When [Pb(C$_6$H$_4$O$_2$)(OH)]⁻ in aqueous solution (distorted trigonal pyramidal, singlet, ligand bound by 2 phenolic O; ligand, in any protonation state: catecholate) is calculated with B3LYP-D4/C-PCM with no outer waters, the highest normal-mode frequency (harmonic) is 3782 cm^-1.
When H_i in amorphous InGaZnO$_4$ (average of all samples) is calculated with HISS + transition-state theory with r2SCAN prefactors (remark: a learned potential made the glass; the activation energy is too high, to judge by measurements), the log₁₀ D$_q$ (cm² s⁻¹), q = +1, at 100 °C is -19.8.
When H loss from Si$_3$H$_8$* to give SiH$_3$SiHSiH$_3$* and H* on the Si-terminated (210) facet of HfSi (axis convention b < c < a) is calculated with RPBE//rev-vdW-DF2 (remark: not checked against measurements; an adsorbate has partly split), the reaction energy for separately adsorbed reactants and products is -0.09 eV.
We ran r2SCAN-D4/SMD//B3LYP-D4 on the reaction in which Br$_2$ in water oxidizes the indium–phosphorus bond of the InP model cluster In(OH)$_2$(H$_2$O)-PH$_2$ (multistep oxidation in 1 M etchant with 3 extra explicit solvent waters) (remark: this method missed its lab check; no saddle was found, so a constrained structure stands in for it; includes the metal's uptake of water; the metal may hold too few waters) and found that its free energy of TS1 with respect to the isolated reactants, P-Br bond formation plus Br-Br rupture, 25 °C is 9.0 kJ mol⁻¹.
When an MFM capacitor at V = 0 (film: Pca21 HfO$_2$ (001), both electrodes: TiN (111) with Ti termination) (8 cation planes thick, rock-salt TiN strained to fit the film, abrupt single-domain model, polarization counted from cubic fluorite, with 1/2 O added and 1/2 H added for each outermost cation at its top interface) is calculated with r2SCAN+rVV10 (remark: not checked against measurements; such voltages were far off in lab checks, mostly with the wrong sign), the V$_{built}$-in (top-electrode minus bottom-electrode electron barrier, zero electric displacement) is -0.06 V.
We ran r2SCAN+rVV10 on the band of the antisymmetric Sn-N stretch of N bonded to two C and Sn (mixed with the skeletal bend at N bonded to two C and Sn; 2 modes per cell) at the reacting site after the step O-SiMe3* + Sn(NMe2)4 → O-Sn(NMe2)3* + SiMe3(NMe2) (earlier: SiMe3(NMe2) binds at O-H and loses NMe2 as HNMe2) on α-cristobalite SiO2(101) with 4.9 single silanols per nm² (1.6 nm² cell) (remark: not checked against measurements; the product may have lower forms) and found that its infrared intensity I$_⊥$ (per cell, field perpendicular to the surface plane) is 5.0 km/mol.
When an In atom (bonded to 5 O at 2.07 to 2.23 Å) in In-Ga-Zn oxide (amorphous, 5:1:6 metal atomic ratio) (quenched, defect-free, sample ID 6) is calculated with r2SCAN with semicore states (remark: such values missed their lab check, which had only other elements; a learned potential made the glass; the sign means little, as η is near 1), the C_Q (e²qQ/h) of ¹¹⁵In is 318 MHz.
We ran r2SCAN on HSE06 geometries on Si on Ga's site next to Ti on Ga's site in β-Ga2O3 in C2/m (charge +1, spin 1/2, on the Ga site with 4 O at a mean 1.84 Å and the Ga site with 6 O at a mean 2.00 Å, about Cs symmetry, nucleus: Ga with 4 O at 1.83 to 1.87 Å, 3.46 Å from the atom with the most spin, mean of 2 alike) (remark: rough, as it's sensitive to the k-mesh; the isotropic part lacks core polarization; in a test radical the isotropic part was over 25% off the all-electron value) and found that its A$_{iso}$(⁶⁹Ga) is 1.15 MHz and its anisotropic part (A∥ − a$_{iso}$)/2 of the ⁶⁹Ga hyperfine interaction is 0.45 MHz.
We ran HSE06 on r2SCAN geometries on an O atom (bonded to 1 In and 2 Ga; 3.19 Å from the defect) at interstitial H (charge -1; as a hydroxyl; nearest metals Ga at 2.5 Å, Ga at 2.5 Å, Ga at 2.7 Å, Ga at 2.9 Å and Zn at 2.9 Å) in In-Ga-Zn oxide (amorphous, 1:4:1 metal atomic ratio) (remark: such values missed their lab check; a learned potential made the glass; metals trap two of the electrons, and in HSE06 such forms are almost never as stable as charge +1; includes a lasting rearrangement of the glass) and found that its C_Q(¹⁷O) is 5.55 MHz.
When the gas-phase oxidative addition CoCp(CO) + GeH4 → CoH(GeH3)Cp(CO) is calculated with collision-limit rate theory on r2SCAN-D4//ωB97X-D3(BJ) (remark: the same calculation in ωB97M-V missed its lab check on rates; no saddle was found, and the real rate may be far lower; needs a change of spin, so may be far slower; may be far slower at low pressure), the log10 of the upper limit to the high-pressure rate constant (cm³ molecule⁻¹ s⁻¹) for the singlet pathway at 100 °C is -9.5, the log10 of the upper limit to the high-pressure rate constant (cm³ molecule⁻¹ s⁻¹) for the singlet pathway at 200 °C is -9.5, the log10 of the upper limit to the high-pressure rate constant (cm³ molecule⁻¹ s⁻¹) for the singlet pathway at 300 °C is -9.4 and the log10 of the upper limit to the high-pressure rate constant (cm³ molecule⁻¹ s⁻¹) for the singlet pathway at 400 °C is -9.4.
When the aqueous cleavage of the Si-O bond of SiF-O at a bridgehead of the cage Si(OSiH2O)3SiH (a cluster model of SiO2) by HF (extra explicit waters: 3, etchant: 1 M, mechanism: associative) is calculated with ωB97M-V/SMD//B3LYP-D4 (remark: this method missed its lab check), the ΔG‡(25 °C, largest rise from reactants or any earlier minimum) is 55.7 kJ mol⁻¹, the decadic logarithm of the Eyring–Polanyi rate per bond in s⁻¹ at 25 °C with etchant at 1 mol dm⁻³ is 3.0 and the log_10 of the per-bond second-order Eyring rate constant (M⁻¹ s⁻¹) at 25 °C in the dilute limit is 3.0.
When SiF on Si-terminated tetragonal WSi$_2$(112) with 12.9 preadsorbed O atoms per nm² (periodic surface cell of 1.24 square nanometres) is calculated with rev-vdW-DF2 (remark: this method missed its lab check on clean surfaces; the surface itself rearranges; the layer rearranges into a higher form than its reference, and a lower one may exist; may include a further rebuilding of the surface), the formation energy E$_f$ with respect to gaseous HF, SiH$_4$ and H$_2$ is -0.25 eV and the change in E$_{ads}$ with respect to the pristine surface (positive = less strongly bound) is 1.04 eV.
We ran optB88-vdW//rev-vdW-DF2 on H2O adsorbed on Ir(211) precovered with 1.6 (EtCp) per nm² (1.82 nm² cell) (remark: the same calculation in rev-vdW-DF2 missed its lab check on clean surfaces; the clean surface's cell may differ in width) and found that its change in E$_{ads}$ with respect to the pristine surface (positive = less strongly bound) is 0.08 eV.
We ran LAK on r2SCAN geometries on an In atom (neighbours O at 2.11, 2.12, 2.17, 2.24 and 2.39 Å; H at 1.81 Å; nearest metal In at 3.29 Å; 1.81 Å from the defect) at interstitial H (charge -1; as H on metal; nearest metals In at 1.8 Å, In at 2.1 Å, In at 2.8 Å, In at 3.1 Å and In at 3.2 Å) in amorphous In-Zn-O with In:Zn = 5:1 (remark: such values missed their lab check, which had only other elements; a learned potential made the glass; usually not the lowest form at this charge) and found that its C_Q (e²qQ/h) of ¹¹⁵In is 160 MHz and its quadrupolar asymmetry is 0.26.
We ran RPBE ΔSCF on r2SCAN+rVV10 geometries on a surface Ru atom (bonded to 9 Ru, and to Br of the adsorbate; 1.2 Å below the adsorbate-free surface's top heavy atom; one of 3 alike) beside intact adsorbed SiBr4 on Ru(0001) slab with an ordered (2×2) overlayer of O adatoms in threefold hcp positions (¼ monolayer) (at a coverage of 0.99/nm²) (remark: its lab check passed, but had no case like this; at best metastable, as a reacted form is lower) and found that its BE(Ru 3d5/2) relative to the Fermi edge with single-line experimental calibration is 279.63 eV and its XPS chemical shift of Ru 3d5/2 from the substrate component is -0.37 eV.
When a regular Si-N bond near the interface of nitrided SiO2 on the polar faces of 4H-SiC (0.3 Å into the amorphous SiO2 from interface 1, the Si face, (0001), of 4H-SiC against nitrided SiO2, total charge 0, reaction: Si-N + NH3 → Si-NH2 + H-N) is calculated with r2SCAN + harmonic transition-state theory (remark: one path at one site in one model; more than one step, with one saddle converged; only H's modes are counted, with one too many at the saddle; no tunnelling; not checked against measurements), the KIE (k$_H$/k$_D$) of the forward reaction at 125 °C is 1.2, the KIE (k$_H$/k$_D$) of the forward reaction at 400 °C is 1.1, the kinetic isotope effect on the reverse rate constant, k$_H$/k$_D$, at 125 °C is 1.0 and the kinetic isotope effect on the reverse rate constant, k$_H$/k$_D$, at 400 °C is 1.0.
We ran r2SCAN+rVV10//rev-vdW-DF2 on NH$_3$(ad) on a Mo(110) slab preloaded with 2.3 acac ligands per nm² (1.75 nm² cell, acac: acetylacetonate) (remark: the same calculation in rev-vdW-DF2 missed its lab check on clean surfaces; the layer has a lower arrangement that the search missed) and found that its adsorption energy E$_{ads}$ (negative = bound) is -1.05 eV.
When SiMe3(NHSiMe3) adsorbed on hydroxylated monoclinic HfO2(001), with 7.6 bridging OH per nm² (non-dissociative adsorption, θ = 0.95 nm⁻²) is calculated with RPBE-D3//r2SCAN+rVV10 (remark: not checked against measurements), the adsorption energy (negative if bound) is -1.01 eV.
We ran r2SCAN+rVV10 on the etch step (*N)2(*NH)Si(NH2) + HCl(g) → (*N)(*NH)SiCl(NH2) + *NH (HCl breaking the Si-N back bond (to *N)) on amorphous Si3N4 with 4.3 NH2 and 4.3 NH per nm² (at the Si that starts bonded to N at 1.71, N at 1.71, N at 1.81 and N at 1.85 Å, whose 1.85 Å bond breaks, 1.16 nm² cell) (remark: its edge-sharing tetrahedra may be unusually reactive; one patch of a glass that a learned potential made; one site of one small amorphous model; the surface is metastable, as it has a lower form) and found that its length of the newly formed Si–Cl bond in the product is 2.11 Å and its length of the newly formed N–H bond in the product is 1.02 Å.
When Pd on Zr's site in monoclinic ZrO2 in P21/c (charge +2, spin 1, about C1 symmetry, nucleus: O with 3 Zr at 2.06 to 2.14 Å, 4.75 Å from the atom with the most spin) is calculated with r2SCAN on HSE06 geometries (remark: a lower, rearranged state exists; in a test radical the isotropic part was over 25% off the all-electron value), the a$_{iso}$(¹⁷O) is -6.24 MHz and the anisotropic ¹⁷O hyperfine coupling constant b (A∥ = a + 2b) is -6.70 MHz.
When an O atom (bonded to 2 Ga and 1 Zn; 2.78 Å from the defect) at interstitial H (charge +1; as a hydroxyl; nearest metals Zn at 2.3 Å, Ga at 2.4 Å, Zn at 2.5 Å, Ga at 2.6 Å and Zn at 3.1 Å) in In-Ga-Zn oxide (amorphous, 1:1:4 metal atomic ratio) is calculated with r2SCAN (remark: not checked against measurements; a learned potential made the glass; includes a lasting rearrangement of the glass; without the cell's charged background, about 0.2 eV higher per unit of positive charge; with the core hole its sign may differ), the O 1s binding energy shift in the initial-state approximation, relative to the O mean in the pristine film is 0.50 eV and the initial-state O 1s core-level binding energy shift relative to the same atom in the defect-free structure is 0.09 eV.
When layered hexagonal (held flat) AlN with Be on 8.33% of the cation sites and Sn on 8.33% of the cation sites (stress-free, one quasi-random Al40Be4Sn4N48 cell) is calculated with PBEsol (remark: not checked against measurements), the ΔE relative to wurtzite is 224.8 meV per formula unit.
When Cl at the coincidence interface of Cu(111) with N-terminated wurtzite AlN(000-1) (most stable interstitial site that displaces no host atom, one solute atom per 0.72 nm², matched at 13:9 surface cells, rotated by 13.9°, AlN strained by -2.2% and -2.2%) is calculated with r2SCAN (remark: not checked against measurements; an idealized interface, with no sites tried inside the AlN; the cell's two interfaces act on each other across the thin layer; it's nearly two separate defects in one place; may depend strongly on the coverage), the segregation energy from substitutional solution in bulk copper (negative when the solute is bound) is -1.19 eV.
We ran r2SCAN+rVV10 on Nb(110) + 4.3 F/nm² (adsorbed on the bare surface) (in-plane supercell area: 0.92 nm2) (remark: this method missed its lab check on level shifts) and found that its surface work function is 4.48 eV and its Δφ vs. the unmodified surface is -0.21 eV.